Calculated properties

compound & system & theory & remark & result \\
\hline
α-cristobalite SiO2(101) with 4.9 single silanols per nm² & N atom (in C6H20HfLaN3O2; bonded to 2 C and Hf; one of 2 alike) of the adsorbed product of the step La-O-H* + Hf(NMe2)4 → La-O-Hf(NMe2)3* + HNMe2 (earlier: LaCp3 binds at O-H and loses Cp as CpH, then H2O replaces the grafted group's Cp with OH, releasing CpH (twice)), coverage 0.61 per nm² & r²SCAN+rVV10 & the product may have lower forms & interatomic distance between bonded N and C atoms 1.45 Å; interatomic distance between bonded N and Hf atoms 2.04 Å; height along the surface normal, measured from the adsorbate-free slab's topmost heavy atom 2.4 Å \\
amorphous HfO$_{2}$ with 6.7 OH groups/nm² & N atom (in C11H24HfN3; bonded to 2 C and Hf; one of 2 alike) of reacted HfCp(NMe2)3 (split into C9H17HfN2 (on O) and C2H7N (with H from the slab, with no bond to the surface)), adsorbed at a surface density of 0.84 × 10¹⁴ per cm² & r²SCAN+rVV10 & one small patch, and a learned potential made the glass; other products may be lower & interatomic distance between bonded N and C atoms 1.45 Å; interatomic distance between bonded N and Hf atoms 2.09 Å; height along the surface normal, measured from the adsorbate-free slab's topmost heavy atom 1.5 Å \\
bare α-Al2O3(0001) & N atom (bonded to C and W) of intact adsorbed W(NtBu)2(NMe2)2, coverage 0.73 per nm² & r²SCAN+rVV10 & - & interatomic distance between bonded N and C atoms 1.46 Å; interatomic distance between bonded N and W atoms 1.75 Å; height along the surface normal, measured from the adsorbate-free slab's topmost heavy atom 3.8 Å \\